DFT results

hafnia (space group Pca21), O–Zr defect pair (O_i–Zr_Hf), charge -1, spin 1/2, about C1 symmetry, nucleus: Hf with 8 O at 2.06 to 2.48 Å, 2.1 Å from the atom with the most spin by PBEsol on HSE06 geometries (remark: this charge is never the stable one; the electron may be partly the host's own; the isotropic part lacks core polarization) → ¹⁷⁷Hf Fermi contact hyperfine interaction -19.6 MHz, ¹⁷⁷Hf dipolar HFC A_dip (A∥ = A_iso + 2A_dip) 0.99 MHz
monoclinic zirconium dioxide, Hf–C defect pair (HfZr–CO), charge +1, spin 1/2, on the O site with 3 Zr at a mean 2.09 Å, about C1 symmetry, nucleus: Hf with 6 O at 2.08 to 2.27 Å and 1 C at 2.22 Å, part of the defect, 2.22 Å from the atom with the most spin by HSE06 (remark: the isotropic part lacks core polarization) → ¹⁷⁷Hf Fermi contact hyperfine interaction -15.4 MHz, ¹⁷⁷Hf dipolar HFC A_dip (A∥ = A_iso + 2A_dip) 1.44 MHz
HZO (space group Pc), H–Al defect pair (H_i–Al_Zr), polar orthorhombic phase, Hf and Zr in alternate (001) planes, charge -1, spin 1/2, about C1 symmetry, nucleus: Hf with 7 O at 2.05 to 2.27 Å, 3.28 Å from the atom with the most spin by HSE06 (remark: hardly checked against measurements for such a metal; this charge is never the stable one; the isotropic part lacks core polarization) → ¹⁷⁷Hf Fermi contact hyperfine interaction -9.81 MHz, ¹⁷⁷Hf dipolar HFC A_dip (A∥ = A_iso + 2A_dip) 3.68 MHz
α-aluminum oxide (space group R-3c), Hf–F defect pair (HfAl–FO), charge -1, spin 1/2, about C1 symmetry, nucleus: Hf with 5 O at 2.05 to 2.37 Å and 1 F at 2.11 Å, part of the defect and with the most spin by DD-PBE0 on HSE06 geometries (remark: hardly checked against measurements for such a metal; the orbital term is left out, and may be large; the isotropic part lacks core polarization) → ¹⁷⁷Hf Fermi contact hyperfine interaction 12.5 MHz, ¹⁷⁷Hf dipolar HFC A_dip (A∥ = A_iso + 2A_dip) -17.7 MHz
zircon-type hafnium orthosilicate, Mn substitutional on Hf (MnHf), charge +1, spin 2, about Cs symmetry, nucleus: Hf with 8 O at 2.06 to 2.38 Å, 3.9 Å from the atom with the most spin by DD-PBE0 on HSE06 geometries (remark: hardly checked against measurements for such a metal; the ground state is unsure; the isotropic part lacks core polarization) → ¹⁷⁷Hf Fermi contact hyperfine interaction -3.40 MHz, ¹⁷⁷Hf dipolar HFC A_dip (A∥ = A_iso + 2A_dip) -0.05 MHz
wurtzite aluminum nitride (space group P63mc), Hf–Ca defect pair (HfAl–CaAl), charge +1, spin 1/2, about C1 symmetry, nucleus: Hf with 4 N at 1.98 to 2.05 Å, part of the defect, 4.74 Å from the atom with the most spin by r²SCAN on HSE06 geometries (remark: the isotropic part lacks core polarization) → ¹⁷⁷Hf Fermi contact hyperfine interaction -0.01 MHz, ¹⁷⁷Hf dipolar HFC A_dip (A∥ = A_iso + 2A_dip) 0.03 MHz